Simulation summary

Task: estimate the HSE06+D3(BJ) result for CBr2Se4 [Pna21] (at 1.5 GPa).
Answer: calculated band gap 2.05 eV

Q: What does r2SCAN+D3(BJ) give for C2H3P [Cmc21] (remark: doubtful: two programs disagree under rVV10)?
A: The volume is 13.2 Å³ per atom.

Q: What does LAK give for RhBaO6Br [P312]?
A: The volume is 14.9 Å³ per atom.

Task: estimate the MACE-MPA-0 (machine-learned potential) result for YGeTeO6 [P312].
Answer: elastic constant C44 68.25 GPa, Poisson's ratio (Hill average) 0.301, longitudinal speed of sound in a polycrystal 6.189 km/s, transverse speed of sound in a polycrystal 3.300 km/s and elastic Debye temperature 466.7 K